DFT results

GdCu₂O₄ [I4₁/a], Br at the O position, 1 in 16 / GGA-PBEsol / substitution energy E_sub: 3.02 eV
bridgmanite (MgSiO₃), S at the O position (4-fold site), 1 in 24 / GGA-PBEsol / substitution energy E_sub: 6.15 eV
HfSn₃S₂Se₆ [Pm], As at the S position (next to 1 Hf and 2 Sn), 1 in 4 / rVV10 (remark: doubtful: it relaxed to a cell whose proportions differ from the given one's by over 8%) / substitution energy E_sub: 1.70 eV
rock-salt ZrC, Sb at the Zr position, 1 in 16 / OFR2 / substitution energy E_sub: 6.45 eV
A15 Nb₃Pt, Cr at the Pt position, 1 in 8 / GGA-PBEsol / substitution energy E_sub: 1.48 eV
stannite-type Cu₂HgGeS₄, P at the Ge position, 1 in 4 / PET-OMat-S+D3(BJ) (machine-learned potential) / substitution energy E_sub: 1.18 eV
MgPtTe [F4̄3m], I at the Te position, 1 in 8 / GGA-PBEsol / substitution energy E_sub: 1.18 eV
CrRhAs [P31m], Cu substituting for Cr, 1 in 9 / r²SCAN (remark: not the ground state) / substitution energy E_sub: 0.60 eV